Simulation summary

4H-SiC (space group P63mc), Be on Si's site, 4H polytype, hexagonal (h) Si site, charge -2, no free-carrier scattering, 1e20 defects/cm³ / r²SCAN + T-matrix and Boltzmann transport (remark: this method missed its lab check on dopants that give free carriers; the defect's scattering is probably a little low; the change in the bonds probably reaches beyond the atoms calculated) / average rate of phonon scattering by defects at 2 THz from bond-stiffness changes alone: 0.028 ns⁻¹ / average rate of phonon scattering by defects at 3 THz from bond-stiffness changes alone: 0.16 ns⁻¹ / average rate of phonon scattering by defects at 4 THz from bond-stiffness changes alone: 0.56 ns⁻¹ / average rate of phonon scattering by defects at 6 THz from bond-stiffness changes alone: 5.1 ns⁻¹ / average rate of phonon scattering by defects at 8 THz from bond-stiffness changes alone: 64 ns⁻¹ / average rate of phonon scattering by defects at 12 THz from bond-stiffness changes alone: 89 ns⁻¹